Compound  Symmetry  System  Functional  Result
Cu<sub>2</sub>CaSr<sub>2</sub>  No. 127  La substitutional on Ca (La<sub>Ca</sub>), 1 out of 6  N12  density of states within about 0.4 eV of the Fermi level 0.826 states/eV per atom
Ni<sub>2</sub>Pt<sub>3</sub>Fe  No. 65  neutral antisite Ni on the Fe sublattice (Ni<sub>Fe</sub>), calculated in a cell of 36 atoms  r²SCAN+rVV10  density of states within about 0.4 eV of the Fermi level 0.788 states/eV per atom; spin polarisation near the Fermi level -57.18 %; net spin moment of the cell 35.63 μB; largest spin moment on one atom 3.441 μB
SnAg<sub>6</sub>Sb  No. 123  neutral Sb vacancy (V<sub>Sb</sub>), calculated in a cell of 32 atoms  HSE06  density of states within about 0.4 eV of the Fermi level 0.249 states/eV per atom
Hf<sub>2</sub>MnIn<sub>2</sub>S<sub>6</sub>  No. 12  -  HSE12s  largest spin moment on one atom 4.549 μB
Ru<sub>6</sub>TiSi<sub>5</sub>  No. 65  (010) surface plane, film 18.7 angstroms in thickness  r²SCAN  mean distance to the nearest neighbour 2.485 Å; distance between the film's outermost nuclei 16.79 Å; shortest distance between two atoms 2.435 Å
BiInTe<sub>2</sub>  No. 160  (11-20) surface plane, film 8.8 angstroms in thickness  r²SCAN+SOC  ionization potential 4.6 eV
Sn<sub>3</sub>S<sub>4</sub>Se<sub>2</sub>  -  nanosheet  PBEsol+D3(BJ)  electron affinity 5.2 eV
GeS<sub>2</sub>  No. 43  Mn substitutional on Ge (Mn<sub>Ge</sub>) (site 1 of 2), 1 out of 12  GGA-PBEsol  net spin moment of the cell 3 μB; largest spin moment on one atom 2.420 μB